| Crystal | Case | Theory | ∠(Cl–La–S)_max [deg] |
|---|---|---|---|
| gaseous LaCl3(SMe2)⁻ | doublet, anion of: trichloro(dimethyl sulfide)lanthanum | ωB97X-D3(BJ) | 164 |
| gaseous LaCl3(SMe2)⁺ | doublet, cation of: trichloro(dimethyl sulfide)lanthanum | ωB97X-D3(BJ) | 73 |